{"compound": "orthorhombic MoCo₂Ni", "space_group": "Pmm2", "method": "PBEsol", "calculated band gap [eV]": 0.00}
{"compound": "aluminum antimonide (AlSb)", "observed": "band gap 1.6 eV (300 K)", "method": "r2SCAN", "calculated band gap [eV]": 1.49}
{"compound": "cubic Ba₂PbTiO₆", "space_group": "Fm3̄m", "system": "at 5 GPa", "method": "PBE", "calculated band gap [eV]": 1.58}
{"compound": "rhombohedral ordered Sc₀.₅In₀.₅N", "space_group": "R3̄m", "system": "[0001] axis strained uniaxially by +1.5%", "method": "GW (G₀W₀@PBE)", "calculated band gap [eV]": 2.51}
{"compound": "cubic zirconium silicate (ZrSiO₄)", "space_group": "F4̄3m", "system": "at 1.5 GPa", "observed": "ZrSiO4 (phase not stated) at ambient pressure: band gap 6.5 eV (approximate)", "method": "GW (G₀W₀@PBE)", "calculated band gap [eV]": 7.03}
{"compound": "monoclinic Ge₆SSe₂Te₃", "space_group": "C2/m", "system": "at 6 GPa", "method": "PBE", "calculated band gap [eV]": 0.00}
{"compound": "Cd3ZnS4", "space_group": "P-43m", "system": "on the lattice of Cd3ZnSe4", "method": "HSE06@PBE", "calculated band gap [eV]": 1.89}
{"compound": "monoclinic titanium orthosilicate (TiSiO₄)", "space_group": "P2", "method": "HSE06", "calculated band gap [eV]": 5.78}